monoclinic Ga<sub>2</sub>O<sub>3</sub>, oxygen-sulfur pair (O<sub>i</sub>–S<sub>O</sub>) / r²SCAN / trap level E<sub>t</sub> − E<sub>v</sub> (0/2−) 3.19 eV